Computed values

compound & space group & case & experimental value & method & remark & result \\
\hline
MoW3 & Pm-3m, cubic & - & - & PBE & - & electronic DOS in a window of about ±0.2 eV centered on the Fermi energy 1.309 states/eV per atom; mean Fermi speed 4.132 10⁵ m/s \\
TiCu & Pmma & - & TiCu (amorphous): Young's modulus 98.1 GPa & PBEsol & - & electronic DOS in a window of about ±0.2 eV centered on the Fermi energy 1.117 states/eV per atom; mean Fermi speed 2.734 10⁵ m/s; spin polarisation in the vicinity of the Fermi level 2.37 %; Voigt–Reuss–Hill shear modulus 46.28 GPa; VRH Young's modulus 125.2 GPa; maximum local spin moment 0.085 μB \\
Ti2CGa & P63/mmc, hexagonal & on the lattice of Ti2CSn & - & PBEsol & - & electronic DOS in a window of about ±0.2 eV centered on the Fermi energy 0.340 states/eV per atom \\
rutile-type OsO2 & - & - & - & PBE & - & electronic DOS in a window of about ±0.2 eV centered on the Fermi energy 0.470 states/eV per atom \\
NbVCN & R3m, rhombohedral & - & - & LDA (VWN) & - & electronic DOS in a window of about ±0.2 eV centered on the Fermi energy 0.427 states/eV per atom; mean Fermi speed 4.615 10⁵ m/s \\
HfTiCN & P4/mmm, tetragonal & - & - & WC & - & electronic DOS in a window of about ±0.2 eV centered on the Fermi energy 0.285 states/eV per atom; mean Fermi speed 6.860 10⁵ m/s \\
B2 TiRu & Pm-3m & - & - & r²SCAN & - & electronic DOS in a window of about ±0.2 eV centered on the Fermi energy 0.224 states/eV per atom; mean Fermi speed 7.492 10⁵ m/s \\
Zn2BaSi2 & I4/mmm, tetragonal & - & - & LDA & - & electronic DOS in a window of about ±0.2 eV centered on the Fermi energy 0.186 states/eV per atom \\
alpha-Hf & - & +2.25% shear strain between [1-100] and [11-20] & - & r²SCAN & - & electronic DOS in a window of about ±0.2 eV centered on the Fermi energy 0.680 states/eV per atom; ħω_p (directional average) 4.244 eV; mean ρ0 × λ over crystal directions 14.31 10⁻¹⁶ Ω m²; strain-induced change in total energy 2.223 meV atom⁻¹; shear stress component 1.416 GPa \\
γ-AlTi & - & - & AlTi (γ, P4/mmm): shear modulus 70.1 GPa, Young's modulus 175 GPa & PBEsol & - & electronic DOS in a window of about ±0.2 eV centered on the Fermi energy 0.901 states/eV per atom; mean Fermi speed 3.712 10⁵ m/s; Voigt–Reuss–Hill shear modulus 70.82 GPa; VRH Young's modulus 177.6 GPa; elastic stiffness c11 203.7 GPa; elastic stiffness c12 67.15 GPa \\
anti-NiAs-type NbN & - & at 4 GPa & - & PW91 & - & electronic DOS in a window of about ±0.2 eV centered on the Fermi energy 0.196 states/eV per atom; mean Fermi speed 4.782 10⁵ m/s \\
rock-salt TaC & Fm-3m & at 2 GPa & - & PBE & - & electronic DOS in a window of about ±0.2 eV centered on the Fermi energy 0.313 states/eV per atom; mean Fermi speed 9.724 10⁵ m/s \\
NaCl-type YS & - & -1.6% biaxial strain in the (001) plane & - & LDA (VWN) & - & electronic DOS in a window of about ±0.2 eV centered on the Fermi energy 0.420 states/eV per atom; mean Fermi speed 9.208 10⁵ m/s \\
AuPd2AgSn2 & P-3m1 & - & - & r²SCAN & - & electronic DOS in a window of about ±0.2 eV centered on the Fermi energy 0.259 states/eV per atom; ħω_p (directional average) 6.180 eV; ħω_p,ab 6.810 eV; c-axis unscreened plasma energy 4.670 eV; mean ρ0 × λ over crystal directions 14.59 10⁻¹⁶ Ω m²; ab-plane ρ × λ 12.41 10⁻¹⁶ Ω m² \\
MgGeP2 & P3m1, trigonal & - & - & PBE & doubtful & electronic DOS in a window of about ±0.2 eV centered on the Fermi energy 0.173 states/eV per atom \\
AlRhNi & P3m1, trigonal & - & - & PBE & - & electronic DOS in a window of about ±0.2 eV centered on the Fermi energy 0.607 states/eV per atom; mean Fermi speed 4.363 10⁵ m/s; ħω_p (directional average) 5.229 eV; ħω_p,ab 5.895 eV; c-axis unscreened plasma energy 3.539 eV; mean ρ0 × λ over crystal directions 9.176 10⁻¹⁶ Ω m² \\
rock-salt TiC & Fm-3m & at 9 GPa & - & r²SCAN & - & electronic DOS in a window of about ±0.2 eV centered on the Fermi energy 0.128 states/eV per atom; ħω_p (directional average) 3.842 eV; mean ρ0 × λ over crystal directions 23.14 10⁻¹⁶ Ω m² \\
TaRhRu2 & P4/mmm & - & - & PBEsol & - & electronic DOS in a window of about ±0.2 eV centered on the Fermi energy 0.949 states/eV per atom; mean Fermi speed 4.716 10⁵ m/s; Voigt–Reuss–Hill shear modulus 152.3 GPa; VRH Young's modulus 391.1 GPa; elastic stiffness c11 432.4 GPa; elastic stiffness c12 237.8 GPa \\
LaAs & Fm-3m, cubic & on the lattice of LaP & - & LDA & doubtful & electronic DOS in a window of about ±0.2 eV centered on the Fermi energy 0.135 states/eV per atom \\
InBSbP & P3m1, trigonal & - & - & r²SCAN & - & electronic DOS in a window of about ±0.2 eV centered on the Fermi energy 0.297 states/eV per atom; mean Fermi speed 7.722 10⁵ m/s \\
dhcp Ag & - & - & - & LDA+SOC & - & electronic DOS in a window of about ±0.2 eV centered on the Fermi energy 0.270 states/eV per atom; mean Fermi speed 13.62 10⁵ m/s \\
L10 CuAu & - & +1% biaxial strain in the (001) plane & - & PBEsol+D3(BJ) & - & electronic DOS in a window of about ±0.2 eV centered on the Fermi energy 0.305 states/eV per atom; mean Fermi speed 11.08 10⁵ m/s; strain-induced change in total energy 1.202 meV atom⁻¹; direction-averaged in-plane stress σip (positive for tension) 1.135 GPa \\
Ga3Rh & Pm-3m, cubic & - & - & optB88-vdW & - & electronic DOS in a window of about ±0.2 eV centered on the Fermi energy 0.589 states/eV per atom \\
Nb2CIn MAX phase & P63/mmc, hexagonal & - & - & r²SCAN & - & electronic DOS in a window of about ±0.2 eV centered on the Fermi energy 0.427 states/eV per atom \\